{"formula": "TiNbSiGe", "sg": "Cm", "case": "neutral Ti vacancy, 32-atom cell", "xc": "DFT-r2SCAN", "density of states within about 0.4 eV of the Fermi level [states/eV per atom]": 0.465}
{"formula": "Ta3SiGe5", "sg": "C2, #5", "xc": "DFT-PBE", "density of states within about 0.4 eV of the Fermi level [states/eV per atom]": 0.313}
{"formula": "Cd4RbAs3", "sg": "R-3m, #166", "case": "Si_As center (8-fold site), 1 out of 12", "xc": "DFT-PBEsol", "remark": "doubtful", "density of states within about 0.4 eV of the Fermi level [states/eV per atom]": 0.154}
{"formula": "β-MgPd3", "sg": "Pm-3m", "xc": "DFT-PBE", "density of states within about 0.4 eV of the Fermi level [states/eV per atom]": 0.843}
{"formula": "NiSc6Te2", "sg": "P31m, #157", "case": "Se_Te center, 1 out of 6", "xc": "DFT-PBEsol", "density of states within about 0.4 eV of the Fermi level [states/eV per atom]": 1.099}
{"formula": "Ni2YGe2", "sg": "I4/mmm, #139", "case": "neutral H_i center, 25-site supercell", "xc": "DFT-r2SCAN", "density of states within about 0.4 eV of the Fermi level [states/eV per atom]": 0.556}
{"formula": "Al3Ag", "sg": "Cmmm, #65", "case": "Ga_Al center (next to 4 Ag and 8 Al), 1 out of 24", "xc": "BLYP", "density of states within about 0.4 eV of the Fermi level [states/eV per atom]": 0.333}
{"formula": "WNbS4", "sg": "P-6m2, #187", "case": "Cl_S center (next to 3 W), 6.25% Cl-doped, under +3% (0001) epitaxial strain", "xc": "PBE+D3(BJ)", "density of states within about 0.4 eV of the Fermi level [states/eV per atom]": 0.424}
{"formula": "MoWNbSi6", "sg": "I4mm, #107", "case": "neutral V_Nb center, 36-site supercell", "xc": "DFT-PBE", "density of states within about 0.4 eV of the Fermi level [states/eV per atom]": 0.281}
{"formula": "C15 Fe2Lu", "sg": "Fd-3m, #227", "case": "Cu_Fe center, doped with 6.25% copper", "xc": "DFT-PBE", "density of states within about 0.4 eV of the Fermi level [states/eV per atom]": 0.926, "spin polarisation near the Fermi level [%]": -24.07, "net spin moment of the cell [μB]": 25.73, "largest spin moment on one atom [μB]": 2.001}
{"formula": "B19GeAl4Sb24", "sg": "P3m1, #156", "xc": "DFT-PBEsol", "density of states within about 0.4 eV of the Fermi level [states/eV per atom]": 0.141}
{"formula": "ordered Hf0.5Ti0.5TaSi4", "sg": "Pm, #6", "case": "neutral V_Si center (site 5 of 8), 24-site supercell", "xc": "DFT-PBEsol", "density of states within about 0.4 eV of the Fermi level [states/eV per atom]": 0.306}
{"formula": "TiN", "sg": "I4/mmm, #139", "case": "neutral V_Ti center, biaxial ε∥ = +3.6% on (001), 32 atoms/cell", "xc": "PBE+D2", "density of states within about 0.4 eV of the Fermi level [states/eV per atom]": 0.451}
{"formula": "AlTi", "sg": "Pmmm, #47", "xc": "DFT-PBEsol", "density of states within about 0.4 eV of the Fermi level [states/eV per atom]": 0.981}
{"formula": "Au2CuSn3", "sg": "P-3m1", "case": "Sb substituting for Sn (site 1 of 3), 16.7% Sb", "xc": "DFT-PBEsol", "density of states within about 0.4 eV of the Fermi level [states/eV per atom]": 0.391}
{"formula": "ordered ZrSe0.5Te1.5", "sg": "P3m1, #156", "case": "neutral Se_i center, 24-site supercell", "xc": "DFT-r2SCAN", "density of states within about 0.4 eV of the Fermi level [states/eV per atom]": 0.275}
{"formula": "Zr2Rh4AlPb", "sg": "R-3m", "case": "Ta substituting for Zr, 1 in 8", "xc": "DFT-r2SCAN", "density of states within about 0.4 eV of the Fermi level [states/eV per atom]": 0.512}
{"formula": "ordered Hf0.75Zr0.25N", "sg": "P4/mmm, #123", "case": "neutral V_Zr center, 32-site supercell", "xc": "DFT (LDA)", "density of states within about 0.4 eV of the Fermi level [states/eV per atom]": 0.263}
{"formula": "TaSSe", "sg": "P6_3mc, #186", "case": "neutral V_Ta center, 24-site supercell", "xc": "DFT (LDA)", "density of states within about 0.4 eV of the Fermi level [states/eV per atom]": 0.558}
{"formula": "ZnPt5P", "sg": "P4/mmm, #123", "case": "neutral Pt_i center, 28-site supercell", "xc": "DFT-PBEsol", "density of states within about 0.4 eV of the Fermi level [states/eV per atom]": 0.471}
{"formula": "Al4AgNi2Ru", "sg": "P4/mmm, #123", "case": "Cu_Ag center, 1 out of 4", "xc": "DFT-PBE", "density of states within about 0.4 eV of the Fermi level [states/eV per atom]": 0.432}
{"formula": "Ti4H5", "sg": "P-42m, #111", "case": "neutral V_H center (site 2 of 3), 36-site supercell", "xc": "DFT-PBE", "density of states within about 0.4 eV of the Fermi level [states/eV per atom]": 0.560}
{"formula": "NiCo2Fe", "sg": "P4/mmm, #123", "case": "Zn_Ni center, doped with 25% zinc", "xc": "DFT-PBEsol", "density of states within about 0.4 eV of the Fermi level [states/eV per atom]": 0.917, "spin polarisation near the Fermi level [%]": -57.20, "net spin moment of the cell [μB]": 25.11, "largest spin moment on one atom [μB]": 2.668}
{"formula": "TaNb3N4", "sg": "Imm2", "case": "Bi substituting for Nb (site 2 of 2), 6.67% Bi", "xc": "DFT-r2SCAN", "density of states within about 0.4 eV of the Fermi level [states/eV per atom]": 0.180}